Formula & Space group & Case & Theory & θ_D from elastic constants [K] & measured \\
\hline
marcasite-type RuAs2 & Pnnm & - & DFT-r2SCAN & 486.6 & - \\
Ag2PbAsI & P3m1 & - & DFT-PBEsol & 148.1 & - \\
Mg3CdO4 & P2/m, no. 10 & on the lattice of Mg3ZnO4 & DFT-PBE & 707.4 & - \\
LaScSi2O7 & C2, no. 5 & - & DFT-PBE & 522.7 & - \\
Ba3GeSe4 & P4/mmm, no. 123 & - & DFT-PBEsol & 220.1 & - \\
bct Sn & I4/mmm, no. 139 & - & DFT-PBE & 130.7 & Sn (I41/amd): Debye temperature = 200 K (low-temperature value) \\
LuIn2Ga & P4/mmm, no. 123 & - & PW91 & 198.8 & - \\
BaSrZr2O6 & Pmm2, no. 25 & - & DFT-PBE & 498.7 & - \\